| Formula | System | Method | Remark | Result |
|---|---|---|---|---|
| free-standing HfO₂ slab (parent phase: tetragonal P42/nmc, orientation: (110), cation layers: 6) | indexed in a 3.6 × 3.6 × 5.2 Å basis, double-sided H₂O adsorption, 1 per side per 26 Å² cell | r2SCAN+rVV10 | not checked against measurements; it may have no barrier to the lower form; sensitive to the arrangement of H; only metastable; the k-mesh can miss a band edge | electron affinity (EA) from the bulk conduction band minimum, higher-vacuum-level face 2.16 eV; electron affinity χ of the lower-E_vac face, referenced to the bulk conduction band minimum 2.14 eV |
| Pbcn ZrO₂ (111) slab in vacuum (8 cation layers) | hkl relative to a 5.0 Å × 5.6 Å × 5.2 Å cell, unpassivated | r2SCAN+rVV10 | not checked against measurements; the Pbcn crystal isn't quite a minimum; it may have no barrier to the lower form; only metastable; the k-mesh can miss a band edge | χ (bulk CBM, two-surface average) 2.44 eV |
| unsupported 2-cation-layer (100) slab cleaved from ferroelectric o-Hf₀.₅Zr₀.₅O₂ (Pca21) | P ∥ c, alternating Hf/Zr planes, 2 H₂O(ads)/26 Å² on each face | HSE06 on r2SCAN+rVV10 geometries | not checked against measurements; sensitive to the arrangement of H; the k-mesh can miss a band edge | Eea relative to the bulk conduction-band edge (positively polarised face) 1.14 eV; bulk-referenced electron affinity (negative polarization face) 1.30 eV |
| isolated slab of 6 cation layers cleaved from bulk brookite TiO₂ parallel to (100) | 9.2 × 5.4 × 5.1 Å cell setting, -2% equibiaxial strain, adsorbate-free | r2SCAN+rVV10 | not checked against measurements; the k-mesh can miss a band edge | χ (bulk CBM, two-surface average) 5.16 eV |